We ran r2SCAN meta-GGA on FrPbF3 in R3c and found that its V/N is 22.7 A^3/atom.

We ran HISS on CaCe2ZrO6 in R-3 and found that its magnetic moment per atom is 0.20 Bohr magnetons per atom.

When B₂AsP in P3m1 (1/1 SL) is calculated with r2SCAN meta-GGA, the density ρ is 4.184 g cm⁻³, the average distance from each atom to its closest neighbor is 1.992 Å, the unit-cell edge length a is 3.278 Å, the c-axis length is 5.438 Å, the P–neighbour distance averaged over the 4 closest atoms is 1.991 Å and the As–neighbour distance averaged over the 4 closest atoms is 2.046 Å.

When In₂GaP₃ (indium gallium phosphide) in I-4m2 is calculated with r2SCAN meta-GGA, the V/N is 23.8 A^3/atom.

When tristrontium diphosphide in C2/m is calculated with r2SCAN+D4 (remark: doubtful), the CBM effective mass is 0.26 m_e.

We ran r2SCAN+rVV10 on BaCrF₆ (barium chromium fluoride) in R-3m (+1% (0001) biaxial strain) (remark: doubtful: the run may have ended in a false, metastable or unconverged electronic or spin state) and found that its N(E) within ~0.2 eV of EF is 0.635 states/eV per atom and its spin polarization near EF is 100 %.

We ran r2SCAN meta-GGA on Al₄TeS₅ in P1 and found that its theoretical energy gap is 2.14 eV.

We ran v2-sregTM on Ba₂MgS₃ (barium magnesium sulfide) in Immm and found that its theoretical minimum direct band gap is 2.313 eV.